[AM05] Ge2N2O (Cmc21), -2% biaxial strain in the (010) plane: directional harmonic mean hole mass ⟨1/m_h*⟩⁻¹ = 1.516 m₀
[PBE+D3(BJ)] hexagonal HfS2 (No. 186): VRH shear modulus G = 24.39 GPa, VRH Young's modulus = 60.77 GPa, elastic stiffness constant C11 = 144.2 GPa, elastic stiffness constant C12 = 28.33 GPa, elastic stiffness constant C13 = 9.85 GPa
[GGA-PBE] trigonal LaLuO3 (No. 156): static dielectric constant ε_0 = 23.6; vs measured: LaLuO3 (perovskite, Pnma): static permittivity 22 (single crystal)
[LDA] rhombohedral Ti2NbTa2C5 (No. 160), -3% [1-100] uniaxial strain: volume = 10.2 Å3/atom
[GGA-PBE] rhombohedral Ti3V3GaGe (No. 146): DOS within ~0.2 eV of E_F = 1.739 states/eV per atom
[GGA-PBEsol] rhombohedral Al2NP (No. 160), +1% (11-20) biaxial strain: strain component in the direction normal to (11-20) = -0.648 %
[rev-vdW-DF2] monoclinic SrZn2N2 (No. 10), +0.8% [100] uniaxial strain: DOS within ~0.2 eV of E_F = 0.212 states/eV per atom, strain energy = 0.345 meV per atom, σ (uniaxial, tension positive) = 0.719 GPa
[GGA-PBE] orthorhombic Ti2TaMoSi4 (No. 25), +1.5% (001) biaxial strain: volume = 15.3 Å3/atom
[MACE-MPA-0 (machine-learned potential)] rhombohedral MgSnO3 (No. 160): volume = 13.7 Å3/atom
[r²SCAN] orthorhombic TiVO4 (No. 65): DOS within ~0.2 eV of E_F = 0.432 states/eV per atom, spin polarization near the Fermi level = 100 %, max. atomic spin moment m_s = 1.039 μ_B
[HSE06@PBE] hexagonal Sr3ReH7 (No. 194), under uniaxial strain of +3% in the [0001] direction, other dimensions fixed: computed minimum vertical band gap = 1.835 eV
[r2SCAN+rVV10] orthorhombic Pb2ZrGeO6 (No. 38): ΔH_f = -2.19 eV/atom
[GGA-PBE] monoclinic Ge2BiSbTe5 (No. 8), +1% (010) biaxial strain: strain energy = 1.052 meV per atom, mean in-plane stress (negative in compression) = 0.501 GPa
[r²SCAN] WPtS2Se2 (C2/m): DOS within ~0.2 eV of E_F = 0.451 states/eV per atom
[GGA-PBEsol] SnGeHf2O6, two-dimensional crystal, biaxial in-plane strain ε = +0.5% (remark: doubtful): ionisation energy = 5.88 eV
[GGA-PBEsol] monoclinic Sc2AlIn3N6 (No. 10): computed minimum vertical band gap = 1.204 eV